| formula | symmetry | system | functional | remark | harmonic average of the effective mass of holes over crystal directions [mₑ] |
|---|---|---|---|---|---|
| SnGeO₃ | R-3, No. 148 | - | HISS | doubtful: differences from other cells or methods may come from unequal k-meshes, smearings or other settings | 0.468 |
| Ga2SeS | - | sheet | DFT (PBEsol) | - | 3.203 |